Calculated properties

compound, space group, case, method, remark, change in total supercell magnetisation on introducing a vacancy [μ_B]
Ni2Pd3Be3, #123, neutral vacant Ni site, r2SCAN, -, 0.00
MgNi2O3, #71, neutral vacant Ni site, r2SCAN+U, -, 0.00
NaCu3Ru4O12, Im-3, neutral O vacancy, r2SCAN, -, 0.00
Bi12RuO20, #146, neutral vacant Bi site, r2SCAN, unsure, 0.00
GaAlTe2, Cmc21, neutral Al vacancy, r2SCAN+rVV10, -, 0.74
KBa4Sr3Bi3Te3, #146, neutral vacant Te site, r2SCAN+rVV10, -, 0.00
SrIr2BeB, #43, neutral vacant Sr site, r2SCAN, -, 0.00
Sr6Mg2As2Te5, #166, neutral vacant Te site, r2SCAN+rVV10, -, 0.00
Ca16Si3Sb2Te7, #1, neutral vacant Te site, r2SCAN, -, 0.00
Ag4TeO5, C2/c, neutral O vacancy, r2SCAN, -, 0.00
TaO(AsO4), P4/n, neutral O vacancy, HSE06, -, 0.00
CuAl3O6, Cm, neutral O vacancy, r2SCAN, -, 1.73
KBaPdTaO6, #160, neutral vacant O site, r2SCAN+rVV10, -, 0.00
Cu3FeS4, #121, neutral vacant S site, r2SCAN+rVV10, -, 1.73
Li6Zn6V5SbO24, #1, neutral vacant O site, PBEsol, -, 0.00
Rb16PbTi15O40, #8, neutral vacant O site, r2SCAN+U, -, 0.00
Mn3Hf2N5, #166, neutral vacant N site, r2SCAN, -, 0.03
CuMo2SbO8, C2/c, neutral O vacancy, r2SCAN, -, 0.00
Li2BeO2, #14, neutral vacant O site, r2SCAN, -, 0.00
Cu8HfTa7O24, #3, neutral vacant O site, r2SCAN, -, -2
Cs3Zr7BCl20, #167, neutral vacant Cl site, r2SCAN+rVV10, -, 1
Pr3CBr5, C2/m, neutral Pr vacancy, r2SCAN+rVV10, 4f moments left out, 1
ordered Y2Mg0.25Cd0.75Se4, #115, neutral vacant Se site, r2SCAN+rVV10, -, 0.00
BaMn4O8, #87, neutral vacant O site, r2SCAN, -, 1.38
Pr3AlN, #221, neutral vacant N site, r2SCAN+rVV10, 4f moments left out, 0.00
Li3Mn2TaO6, #70, neutral vacant O site, r2SCAN+U, -, 0.00
Eu2Mo3O12, C2/c, neutral O vacancy, r2SCAN, -, 2
Zr4As2O13, #5, neutral vacant O site, r2SCAN, -, 0.00
Sc3SbS6, #147, neutral vacant S site, r2SCAN+rVV10, -, 0.00
Ni3Pt13, #38, neutral vacant Ni site, r2SCAN, -, -1.72
Hf7AgGa2, P4/mmm, neutral Ga vacancy, r2SCAN, -, 0.00
NaCaLa3Pt5As5, #9, neutral vacant La site, r2SCAN, -, 0.00